{"formula": "rhodium sesquisulfide (Rh2S3)", "sg": "R-3c, rhombohedral", "case": "6 GPa", "xc": "PBE", "(V − V0)/V0 [%]": -3.780}
{"formula": "BaLa3SSb3", "sg": "P-6m2, hexagonal", "case": "6 GPa", "xc": "PBE", "(V − V0)/V0 [%]": -11.37}
{"formula": "IrCu5", "sg": "R-3m", "case": "at 1.5 GPa", "xc": "PBEsol", "(V − V0)/V0 [%]": -0.911}
{"formula": "ordered Hf0.5Zr0.5O2", "sg": "P-4m2, tetragonal", "case": "4 GPa", "xc": "PBEsol", "(V − V0)/V0 [%]": -1.930}
{"formula": "Al2BaO6Zr", "sg": "P4/mmm, tetragonal", "case": "2.5 GPa", "xc": "PBEsol", "(V − V0)/V0 [%]": -1.201}
{"formula": "tetrataenite (FeNi)", "case": "10 GPa", "xc": "PBE", "(V − V0)/V0 [%]": -4.672}
{"formula": "C3Ge3PbSi5", "sg": "P3m1, trigonal", "case": "4 GPa", "xc": "rev-vdW-DF2", "(V − V0)/V0 [%]": -5.316}
{"formula": "O5SnW", "sg": "I4mm, tetragonal", "case": "12 GPa", "xc": "PBE", "(V − V0)/V0 [%]": -11.07}
{"formula": "I2MoP2V", "sg": "P-6m2, hexagonal", "case": "1 GPa", "xc": "rev-vdW-DF2", "(V − V0)/V0 [%]": -3.063}
{"formula": "AsINiPt", "sg": "P3m1, trigonal", "case": "2 GPa", "xc": "PBE", "(V − V0)/V0 [%]": -2.605}
{"formula": "matlockite-type BaClF", "sg": "P4/nmm, tetragonal", "case": "0.5 GPa", "xc": "r2SCAN", "(V − V0)/V0 [%]": -1.014}
{"formula": "SnGeSi6", "sg": "R3m", "case": "at 3 GPa", "xc": "PBE", "(V − V0)/V0 [%]": -3.604}
{"formula": "Al2PAs", "sg": "R3m", "case": "at 1.5 GPa", "xc": "PBE", "(V − V0)/V0 [%]": -1.913}
{"formula": "Hg6S7Zn", "sg": "I-4m2, tetragonal", "case": "0.5 GPa", "xc": "LDA", "(V − V0)/V0 [%]": -0.705}
{"formula": "N4Nb3V", "sg": "R-3m, rhombohedral", "case": "16 GPa", "xc": "PBE", "(V − V0)/V0 [%]": -4.619}
{"formula": "AsBaMnP", "sg": "I4/mmm, tetragonal", "case": "0.5 GPa", "xc": "PBEsol", "(V − V0)/V0 [%]": -0.869}
{"formula": "γ-CuTi-type AgTi", "case": "1.5 GPa", "xc": "PBEsol", "(V − V0)/V0 [%]": -1.182}
{"formula": "Co2IP", "sg": "P-6m2, hexagonal", "case": "5 GPa", "xc": "PBE", "(V − V0)/V0 [%]": -4.335}
{"formula": "Al2BGaN4", "sg": "P3m1, trigonal", "case": "3 GPa", "xc": "PBEsol", "(V − V0)/V0 [%]": -1.332}
{"formula": "ordered Ta0.2Nb0.8N", "sg": "R-3m, rhombohedral", "case": "12 GPa", "xc": "PBEsol", "(V − V0)/V0 [%]": -3.252}
{"formula": "N5Ti3V2", "sg": "R-3m, rhombohedral", "case": "10 GPa", "xc": "r2SCAN", "(V − V0)/V0 [%]": -2.988}
{"formula": "GeSn4S2Te3", "sg": "I4mm", "case": "at 0.5 GPa", "xc": "r2SCAN", "(V − V0)/V0 [%]": -1.390}
{"formula": "NbTi", "sg": "R-3m, rhombohedral", "case": "5 GPa", "xc": "PBE", "(V − V0)/V0 [%]": -3.391}
{"formula": "Au9Ag2CuIn3", "sg": "P3m1", "case": "at 4 GPa", "xc": "PBE", "(V − V0)/V0 [%]": -3.900}